First-principles data

| Formula | Symmetry | Theory | Remark | Theoretical smallest direct band-gap energy Eg,dir [eV] | Theoretical SOC-corrected band gap [eV] |
|---|---|---|---|---|---|
| W2DyCsO8 | P2/c | DFT-HSE06 | 4f levels left out | 5.34 | 5.26 |
| ZnSr2S3 | Pnma | DFT-HSE06 | - | 3.34 | 3.32 |
| RhSbSe | P213 | DFT-HSE06 | - | 1.53 | 1.14 |
| ZnSr2Si2O7 | P-421m | DFT-HSE06 | - | 6.23 | 5.81 |